Calculated properties

Q: What does DFT-PBEsol give for CoFe5 (P4/mmm)?
A: The DOS spin polarization near EF is 11.89 % and the highest spin moment of any atom is 2.591 μB.

Task: estimate the DFT (LDA) result for the neutral point defect H(i) in Cu7P (Fm-3m) (32-atom cell, Cu-rich) (remark: doubtful: it includes the strain energy of another functional's geometry).
Answer: defect formation enthalpy ΔHf 0.1 eV

Q: What does DFT (LDA) give for a (110) slab of L10 NiFe (P4/mmm) (5.2 Å film)?
A: The work function is 4.6 eV.

Task: estimate the DFT-r2SCAN result for InIr2Hf (I4/mmm).
Answer: N(E) within ~0.4 eV of EF 0.202 states/eV per atom

Task: estimate the DFT-HSE06 result for the (010) surface of MgF2 (Pbcn) (5.6 Å film).
Answer: ionisation energy 10.3 eV

Task: estimate the DFT-r2SCAN result for a (110) slab of Pt3RhV2 (Pmm2) (4.4 Å film).
Answer: surface energy σ 2.0 J m-2

Task: estimate the BLYP result for the neutral point defect Rb(i) in GaFeRbF6 (P312) (27-atom cell, from the pure elements) (remark: doubtful: it includes the strain energy of another functional's geometry).
Answer: defect formation enthalpy ΔHf -0.2 eV

Task: estimate the DFT-PBEsol result for InAu5Mn (P4/mmm).
Answer: volume per atom 18 Å3/atom

Task: estimate the DFT-HSE06 result for a (11-20) slab of BaGeAs (P-6m2) (18.3 Å film) (remark: doubtful: it includes the strain energy of another functional's geometry).
Answer: surface energy σ 0.1 J m-2

Task: estimate the DFT-HSE06 result for P substituting for Bi in LaGaSbBi (P21) (1 in 8).
Answer: calculated ε(lowest unoccupied) − ε(highest occupied) 0.000 eV

Q: What does DFT-HSE06 give for the point defect Sb(Au) in Au4Ti (C2/m) (1 in 24)?
A: The N(E) within ~0.4 eV of EF is 0.435 states/eV per atom.

Task: estimate the DFT-PBEsol result for Pt5Ta3 (Cmmm).
Answer: volume per atom 16 Å3/atom

Q: What does DFT-r2SCAN give for a (001) slab of NiSbTe (P213) (6.3 Å film)?
A: The nearest-neighbor distance averaged over all atoms is 2.530 angstrom, the slab thickness between the outermost nuclei is 4.857 angstrom and the minimum interatomic distance is 2.502 angstrom.

Task: estimate the HSEsol result for the (001) surface of V3B3C (Cmcm) (4.4 Å film).
Answer: N(E) within ~0.2 eV of EF 0.340 states/eV per atom

Q: What does TM give for the point defect Se(As) (site 3 of 7) in GaIn6As7 (Cm) (1 in 21)?
A: The calculated ε(lowest unoccupied) − ε(highest occupied) is 0.000 eV.

Q: What does DFT (LDA) give for Fe2Te (P-3m1)?
A: The volume per atom is 16 Å3/atom.

Q: What does DFT (LDA) give for the point defect N(P) (site 4 of 8) in Al3Ga5P8 (Cm) (1 in 16) (remark: doubtful: it includes the strain energy of another functional's geometry)?
A: The substitution energy is 0.3 eV.

Task: estimate the DFT-PBEsol result for the point defect Nb(Mo) in MoW3 (C2/m) (1 in 8).
Answer: substitution energy -0.3 eV

Task: estimate the DFT-PBEsol result for B2 MoW.
Answer: N(E) within ~0.4 eV of EF 0.553 states/eV per atom

Q: What does vdW-DF-cx give for the neutral point defect v(Rh) in RhZrMg2 (C2/m) (32-atom cell, from the pure elements) (remark: doubtful: it includes the strain energy of another functional's geometry)?
A: The defect formation enthalpy ΔHf is 2.4 eV.

Q: What does r2SCAN+D3(BJ) give for Sn substituting for Sb (site 1 of 4) in a sheet of Sb4Se3Te3 (12.5% Sn) (remark: doubtful: the moment doesn't fit the electron count, so bands are partly filled on this k-mesh)?
A: The total magnetization of the cell is 0.778 μB and the highest spin moment of any atom is 0.129 μB.

Task: estimate the DFT (LDA) result for Au2Ni2Co2Mn2N (Fmmm) (remark: doubtful: it includes the strain energy of another functional's geometry).
Answer: mixing energy relative to Mn2Ni4Au2N and Mn2Co4Au2N in the I4/mmm structure 4.478 meV per atom

Task: estimate the r2SCAN+SOC result for the point defect In(Sb) in Y5Sb3 (P63/mcm) (1 in 12) (remark: doubtful: it includes the strain energy of another functional's geometry).
Answer: substitution energy 1.3 eV

Task: estimate the DFT-PBEsol result for a (100) slab of ZnHgSe2 (Pna21) (3.6 Å film).
Answer: surface energy σ 0.2 J m-2

Task: estimate the r2SCAN+D3(BJ)-ATM result for B substituting for C (next to 3 Ti and 3 V) in Ti4VAl2C3 (R-3m) (1 in 12).
Answer: substitution energy 1.1 eV

Q: What does DFT-PBEsol give for Ni substituting for Ti in TiAl2 (I41/amd) (1 in 8)?
A: The N(E) within ~0.4 eV of EF is 0.483 states/eV per atom.

Task: estimate the TM result for a neutral Y vacancy in Y2Sc4InN7 (C2/m) (42-atom cell, from the pure elements) (remark: doubtful: it includes the strain energy of another functional's geometry).
Answer: defect formation enthalpy ΔHf 9.0 eV

Task: estimate the DFT-PBEsol result for Au4Cs2AsP (Amm2).
Answer: formation energy per atom -0.3 eV/atom

Task: estimate the DFT-HSE06 result for Ga2Ni4ZrHf3Sb2 (C2).
Answer: formation energy per atom -0.8 eV/atom

Task: estimate the DFT-PBEsol result for the (010) surface of Sc2PtPdGa4 (Amm2) (4.2 Å film).
Answer: N(E) within ~0.2 eV of EF 0.723 states/eV per atom

Q: What does DFT-PBEsol give for the (001) surface of Ag3Al (C2/c) (11.7 Å film)?
A: The surface energy σ is 1.0 J m-2.

Task: estimate the PET-OMat-S (machine-learned potential) result for the neutral point defect v(Si) (site 4 of 7) in Sn5Si7 (Pmm2) (24-atom cell, Sn-rich).
Answer: defect formation enthalpy ΔHf 2.2 eV